Calculated properties

monoclinic HfO2 (space group P21/c), In on Hf's site next to interstitial Li, charge 0, atom: Li with 5 O at 1.86 to 2.11 Å, 1 In at 2.36 Å and 1 Hf at 2.62 Å, part of the defect | PBEsol ΔSCF on r2SCAN geometries (remark: such values missed their lab check, which had only other elements) | Li 1s binding energy minus that of lithium substituting for hafnium in charge state -3: 0.86 eV
bare (0001)-oriented Ru, band of the Ru-F stretch of F bonded to Mo and Ru (mixed with the antisymmetric Mo-F stretch of F bonded to Mo and Ru; 3 modes per cell) at the reacting site after the step MoF6 → MoF5* + F*, cell area 1.0 nm² | r2SCAN+rVV10 (remark: such values missed their lab check in r2SCAN+rVV10; the product may have lower forms) | intensity-weighted average harmonic wavenumber: 346 cm-1
amorphous In-Ga-Zn-O (In:Ga:Zn = 1:3:6), O atom (neighbours Ga at 1.88 Å (which has 4 O), Zn at 1.97 Å (4 O), Zn at 2.04 Å (3 O), In at 2.13 Å (5 O); 2.62 Å from the defect) at an O vacancy holding one H (charge +1; as H on metal; the missing O was bonded to 1 Ga and 3 Zn; nearest metals Zn at 1.8 Å, Zn at 1.8 Å, Zn at 2.7 Å, Zn at 2.9 Å and Ga at 2.9 Å) | HSE06 on r2SCAN geometries (remark: such values missed their lab check; a learned potential made the glass; includes a lasting rearrangement of the glass) | C_Q(¹⁷O): 2.16 MHz | quadrupolar asymmetry: 0.46
Ge-H bond breaking of GeH(SiH3)2-H, modeling SiGe, through acid hydrolysis with H3O⁺ in aqueous medium, reactants plus 3 explicit H2O, etchant conc. 1 M, direct non-adduct route | r2SCAN-D4/SMD//B3LYP-D4 (remark: this method missed its lab check; ωB97M-V's barriers for Ge and SiGe are far above those from measured etch rates) | largest free energy barrier at 25 °C measured from the reactants or any preceding minimum: 137.9 kJ mol⁻¹ | log10 of the pseudo-first-order Eyring rate constant per bond in s⁻¹ at 25 °C and 1 mol/L etchant: -11.4
Ga adatom on Ta(110) | RPBE (remark: the same calculation in r2SCAN+rVV10 missed its lab check on barriers) | lowest hopping diffusion barrier: 0.308 eV
oxygen vacancy with incorporated sulfur near the interface between amorphous HfO2 and the amorphous In3GaZn2O8 beneath it, 0.1 Å from interface 1 on the amorphous HfO2 side | HSE06 (remark: one site in one model; the defect moves or rebonds away from this site; its depth differs with its charge) | IAO partial charge on S (charge state +4): 1.00 e
tetragonal Ru2Al3 (space group I4/mmm), free-standing 0.66 nm thick (101) film, [1-1-1] transport at 300 K, 11-atomic-layer slab with two Al-terminated surfaces, each cleaved 0.58 Å above the underlying Al layer | RPBE on rescaled r2SCAN geometries (remark: not checked against measurements) | ballistic-limit G/W: 3.22 G₀/nm | ballistic conductance per unit cross-sectional area: 0.372 ×10¹⁵ S/m² | Sharvin conductance per unit area relative to the bulk value: 1.16 | (σ/τ)/(σ/τ)_bulk at equal constant τ: 1.02
gaseous WF6(thf), name: hexafluoro(tetrahydrofuran)tungsten | ωB97M-V without VV10//ωB97X-D3(BJ) | magnitude of the dipole moment: 6.44 D
an O vacancy with added Cl near the interface of amorphous HfO2 on monolayer WSe2, 2.0 Å into the amorphous HfO2 from interface 1 | HSE06+D3(BJ) (remark: one site in one model) | net spin magnetic moment in charge state +1: 0.00 μB | distance from the Cl atom to its nearest bonded neighbor, Hf, in the +1 charge state: 2.558 Å | IAO partial charge on Cl (charge state +1): -0.29 e
additional Ag atom in organosilicate glass (SiCOH) with a 25% fraction of CH2 bridging groups, net charge 0, mean of the cells | r2SCAN+rVV10 on r2SCAN geometries (remark: not checked against measurements; the glass is a bond-switching model) | overall barrier to travel 10 Å from the most stable position: 0.34 eV
amorphous In-Zn-O with In:Zn = 1:5, In atom (bonded to 5 O and 1 H; to 6 O without the defect; 2.04 Å from the defect) at an O vacancy holding one H (charge +1; as H on metal; the missing O was bonded to 2 In and 2 Zn; nearest metals Zn at 2.0 Å, In at 2.2 Å, Zn at 2.3 Å, In at 2.4 Å and In at 2.8 Å) | r²SCAN (remark: such values missed their lab check, which had only other elements; a learned potential made the glass) | ¹¹⁵In C_Q: -126 MHz | quadrupolar asymmetry: 0.49
monoclinic Al7BN8 (space group Cm), Mo_i defect, ordered alloy | HSE06 (remark: a lower state may be missing; less sure for a partly filled d or f shell; an unsure finite-size correction; a charge may not be stable; the host's gap may be too narrow; this method missed its lab check) | (+5/+4) CTL above the VBM: 0.90 eV | (+5/+4) CTL below the CBM: 4.15 eV
amorphous In-Ga-Zn oxide (In:Ga:Zn = 2:1:1), O atom (neighbours Ga at 1.83 Å (which has 4 O), In at 2.19 Å (5 O), In at 2.21 Å (6 O), In at 2.58 Å (6 O)), defect-free, quenched sample 5, 1 eV broadening, energy scale calibrated to ZnO's measured peak | LAK with a full core hole on r2SCAN geometries (remark: not checked against measurements; a learned potential made the glass) | O K-edge absorption cross section at the 1st of 3 peaks: 0.99 Mb | oxygen K-edge photoabsorption cross section at peak 2 of 3: 0.98 Mb | peak absorption cross section σ_peak at the oxygen K edge (3rd peak out of 3): 0.40 Mb
hydroxylated α-Al2O3(0001) (15.3 bridging OH/nm²), band of the O-H stretch of hydrogen-bonded OH bonded to two Al (2 modes per cell) at the reacting site before the step O-H* + HfBr4 → O-HfBr3* + HBr, cell area 1.4 nm² | rev-vdW-DF2 (remark: not checked against measurements) | infrared intensity per cell for polarization perpendicular to the surface: 0.4 km/mol
aqueous cleavage of the Si-O bond of Si(OH)3-OSO2OH (a cluster model of SiO2 in sulfuric acid) by water (helped by NH3), 3 extra explicit H2O, [etchant] = 1 M, associative pathway | ωB97M-V/SMD//B3LYP-D4 (remark: this method missed its lab check) | free energy of the pre-reaction complex with respect to the isolated reactants at 25 °C: -93.6 kJ mol⁻¹ | free energy of the Si–O bond-forming transition state TS1 relative to the isolated reactants at 25 °C: -64.1 kJ mol⁻¹ | G(adduct intermediate) − G(separated reactants) at 25 °C: -78.2 kJ mol⁻¹ | G(TS2) − G(separated reactants) for the Si–O bond-breaking step at 25 °C: -59.6 kJ mol⁻¹ | Gibbs free energy of the product complex relative to the separated reactants at 25 °C: -98.8 kJ mol⁻¹
the gas-phase dissociation PtHMe(cod)⁻ → PtHMe⁻ + cod, cod: 1,5-cyclooctadiene | ωB97M-V//ωB97X-D3(BJ) (remark: not checked against measurements; the ion is at best metastable; a dipole-bound anion wouldn't show in this basis) | ΔE of dissociation at 0 K: 1.54 eV